Calculations on a silicon dangling bond with three oxygen back bonds near the interface between SiO2 and Si(001) (model 2) (2.6 Å into the amorphous SiO2 from interface 1, total charge 0, reaction: Si-H + H′2 → Si-H′ + HH′) with HISS (remark: one path at one site in one model; the same calculation in HSE06 missed its lab check) yield an energy of the initial state relative to the neutral passivated site alone and H2 in the gas of 0.00 eV, an energy of the transition state relative to the neutral passivated site alone and H2 in the gas of 2.91 eV and an energy of the final state relative to the neutral passivated site alone and H2 in the gas of 0.04 eV.
Calculations on the •Si≡N3 defect near the interface of Si3N4 on polar-face GaN (1.0 Å into the amorphous Si3N4 from interface 2, the N face, (000-1), of GaN against Si3N4, total charge 0, reaction: Si-H + H′2 → Si-H′ + HH′) with DFT-r2SCAN (remark: one path at one site in one model; not checked against measurements) yield an energy of the initial state relative to the neutral passivated site alone and H2 in the gas of 0.84 eV, an energy of the transition state relative to the neutral passivated site alone and H2 in the gas of 2.60 eV and an energy of the final state relative to the neutral passivated site alone and H2 in the gas of 0.13 eV.
With DFT-HSE06, we obtain for a near-interface C dangling bond (top-layer C_Si, three C–C back bonds) in model 4 of polar-face 4H-SiC/SiO2 (0.9 Å into the 4H-SiC from interface 1, the Si face, (0001), of 4H-SiC against SiO2, total charge 0, reaction: C-H + H′2 → C-H′ + HH′) (remark: one path at one site in one model; this method missed its lab check) an energy of the initial state relative to the neutral passivated site alone and H2 in the gas of 0.23 eV, an energy of the transition state relative to the neutral passivated site alone and H2 in the gas of 4.52 eV and an energy of the final state relative to the neutral passivated site alone and H2 in the gas of 0.23 eV.
With r2SCAN+rVV10, we obtain for a near-interface N dangling bond with mixed back bonds (two Si, one Al) for Si3N4 on polar-oriented Al0.25Ga0.75N (1.2 Å into the amorphous Si3N4 from interface 1, the metal face, (0001), of Al0.25Ga0.75N against Si3N4, total charge 0, reaction: N-H + H′2 → N-H′ + HH′) (remark: one path at one site in one model; an end point may not be fully relaxed; not checked against measurements) an energy of the initial state relative to the neutral passivated site alone and H2 in the gas of 1.11 eV.
Calculations on an As dangling bond backed by one As atom, one Ga atom and one In atom near the Al2O3 interface with the As-terminated (001) face of In0.5Ga0.5As (1.3 Å into the In0.5Ga0.5As from interface 1, the upper As-terminated (001) face of In0.5Ga0.5As against Al2O3, total charge 0, reaction: As-H + H′2 → As-H′ + HH′) with DFT-HSE06 (remark: one path at one site in one model; not checked against measurements) yield an energy of the initial state relative to the neutral passivated site alone and H2 in the gas of 0.17 eV, an energy of the transition state relative to the neutral passivated site alone and H2 in the gas of 2.45 eV and an energy of the final state relative to the neutral passivated site alone and H2 in the gas of 0.70 eV.